crystal & space group & theory & result \\
\hline
SrPu₄O₁₂ & C2/m & r2SCAN & volume 16.9 Å³ per atom \\
Rb₂UGeTe₄ & P2/m & r2SCAN+rVV10 & magnetic moment 0.00 Bohr magnetons per atom \\
UNiGe & Pnma & r2SCAN & largest local spin moment inside an integration sphere 2.14 μ_B; energy of the lowest competing magnetic order relative to the lowest altermagnetic order -24 meV per magnetic atom \\
RbRaUO4 & I4mm & r2SCAN+U & calculated minimum direct energy gap 2.40 eV; calculated band gap in the presence of spin-orbit coupling 1.96 eV \\
Sc8CAs3S3 & R-3m & r2SCAN & σ_abs/V for a small spherical nanoparticle in water at λ = 400–700 nm 12 μm²/μm³; σ_abs/V for a small spherical nanoparticle in water at λ = 700–1350 nm 14 μm²/μm³ \\
LaPdPt & Cmcm & r2SCAN & average Bader volume of La 20.3 Å3; average Bader volume of Pd 19.9 Å3; average Bader volume of Pt 22.9 Å3 \\
PdCrGeO₆ & P4₂nm & r2SCAN & magnetic moment 0.00 Bohr magnetons per atom \\
HoCu2In & Fm-3m & r2SCAN & ε2^inter(3 eV) 13; ε2^inter(5 eV) 9.2 \\